First-principles data

1. interstitial H near the interface of nitrided SiO2 on the polar faces of 4H-SiC, 4.9 Å into the 4H-SiC from interface 1, the Si face, (0001), of 4H-SiC against nitrided SiO2, bonded to 1 C + 1 Si at charge +1, bonded to 4 Si at charge -1: HSE06 (remark: one site in one model; a metastable level; this method missed its lab check) +1/0 trap level above the valence band edge of 4H-SiC 2.36 eV, +1/0 transition level below the CBM of 4H-SiC 0.78 eV, (+1/0) charge transition level above the VBM of amorphous SiO$_{2}$ 4.86 eV, thermodynamic transition level (+1/0), energy below the conduction band minimum of amorphous SiO$_{2}$ 2.61 eV